{"compound": "orthorhombic Na₅AlO₄", "space_group": "No. 61", "method": "r²SCAN shifted to the HSE06 gap", "refractive index at 589 nm (along a)": 1.60, "refractive index at 589 nm (along b)": 1.59, "refractive index at 589 nm (along c)": 1.60}
{"compound": "Tl2Sc2PaSe6", "space_group": "C2/m", "method": "r²SCAN+rVV10 shifted to the HSE06 gap", "refractive index at 589 nm (at 11° from b)": 2.61, "refractive index at 589 nm (at 39° from c)": 2.63, "refractive index at 589 nm (at 25° from a)": 2.76}
{"compound": "orthorhombic Ba₂CdSe₃", "space_group": "No. 62", "method": "r²SCAN+rVV10 shifted to the HSE06 gap", "refractive index at 589 nm (along a)": 2.54, "refractive index at 589 nm (along b)": 2.56, "refractive index at 589 nm (along c)": 2.53}
{"compound": "tetradymite (Bi₂Te₂S)", "method": "r²SCAN+rVV10 shifted to the HSE06 gap", "refractive index at 589 nm (across c)": 6.29, "refractive index at 589 nm (along c)": 5.28}
{"compound": "orthorhombic Pb₃PoO₄Br₂", "space_group": "No. 38", "method": "r²SCAN shifted to the HSE06 gap", "refractive index at 589 nm (along a)": 2.49, "refractive index at 589 nm (along b)": 2.49, "refractive index at 589 nm (along c)": 2.35}
{"compound": "monoclinic CsCoBr₃", "space_group": "No. 12", "method": "r²SCAN+U+rVV10 shifted to the HSE06 gap", "refractive index at 589 nm (at 48° from c)": 1.78, "refractive index at 589 nm (at 36° from a)": 1.81, "refractive index at 589 nm (along b)": 1.86}
{"compound": "tetragonal C₅H₄CuO₄", "space_group": "No. 92", "method": "r²SCAN+rVV10 shifted to the HSE06 gap", "refractive index at 589 nm (across c)": 1.73, "refractive index at 589 nm (along c)": 1.71}
{"compound": "monoclinic Ba₄AsPBr₂", "space_group": "No. 10", "method": "r²SCAN+rVV10 shifted to the HSE06 gap", "refractive index at 589 nm (perpendicular to the ab plane)": 2.68, "refractive index at 589 nm (along b)": 2.71, "refractive index at 589 nm (along a)": 2.71}